Computed values

[hybrid DFT (HSE06)] lanthanum magnesium germanide LaMg4Ge3 (space group P4/mmm, #123), constrained to the SrMg4Ge3 lattice: electronic density of states near the Fermi level (within about 0.2 eV) = 0.213 states/eV per atom
[DFT-LDA] Zr2SiP3 (space group P-4m2, #115): electronic density of states near the Fermi level (within about 0.2 eV) = 0.266 states/eV per atom
[vdW-DF3-opt2] RuPt intermetallic (space group P4/mmm, #123): electronic density of states near the Fermi level (within about 0.2 eV) = 1.383 states/eV per atom, mean carrier speed at the Fermi energy = 4.719 10⁵ m/s
[DFT-LDA] ZrAuZn2 intermetallic (space group P4/mmm, #123): electronic density of states near the Fermi level (within about 0.2 eV) = 0.761 states/eV per atom, mean carrier speed at the Fermi energy = 4.545 10⁵ m/s
[r²SCAN+SOC] TaNb2W2V intermetallic (space group Cmmm, #65): electronic density of states near the Fermi level (within about 0.2 eV) = 1.028 states/eV per atom
[WC] Sc6SiGeC2 (space group Fm-3m, #225), (001) plane strained biaxially by +1.6%: electronic density of states near the Fermi level (within about 0.2 eV) = 0.492 states/eV per atom
[hybrid DFT (HSE06)] scandium nickel phosphide ScNi2P2 (space group P-3m1, #164) (remark: doubtful: the average over energy may be far from the value at the Fermi level itself, and can even change the other way): electronic density of states near the Fermi level (within about 0.2 eV) = 0.459 states/eV per atom
[DFT-LDA] L12-ordered Fe3Pt, (111) plane strained biaxially by +3%: electronic density of states near the Fermi level (within about 0.2 eV) = 1.250 states/eV per atom, mean carrier speed at the Fermi energy = 2.766 10⁵ m/s, electron spin polarization in an energy window around EF = -46.47 %, maximum site-projected spin moment = 2.650 Bohr magnetons; vs measured: unstrained Fe3Pt (ordered fcc, Pm-3m): ordered moment = 2.7 μB (for Fe)